[GGA-PBEsol] Al3BN2P2 (Cm): compression modulus = 140 GPa
[GGA-PBEsol] Sc3TaO (#221): compression modulus = 117 GPa